According to HSE06-D3(BJ)//r2SCAN+rVV10, the etch step (*NH)(*O)SiF2 + HF(g) → (*NH)SiF3 + *OH (HF breaking the Si-O back bond, with a neighbouring group of the surface as the proton's relay; once the site has reacted with 1 HF) on amorphous Si2N2O with 1.7 NH2, 3.4 OH and 3.4 NH per nm² (at the Si that starts bonded to F at 1.58, F at 1.60, O at 1.62 and N at 1.68 Å, whose 1.62 Å bond breaks, 1.18 nm² cell) (remark: not checked against measurements; its edge-sharing tetrahedra may be unusually reactive; one patch of a glass that a learned potential made; one site of one small amorphous model; the surface is metastable, as it has a lower form) has an energy of reaction (infinitely separated reactants to product) of -0.02 eV. At the HSE06-D3(BJ)//r2SCAN+rVV10 with a ωB97M-V cluster correction level, the reaction Ge2H5* + H* → GeH2* + GeH4(g) (elimination from an adsorbed fragment; the group's GeH3 leaves with the other site's H, and its Ge atom bonds to that site) at the two atoms of one dimer (Ge-Ge2H5 and Ge-H) on otherwise hydrogen-terminated Si(001)-2×1 surface (2.36 nm² cell) (remark: not checked against measurements; other bonds change too) shows a ΔE_rxn (to separated products) of 1.64 eV, an energy change to the adsorbed products, before desorption of 1.34 eV and a desorption energy E_des of the gaseous product of 0.30 eV.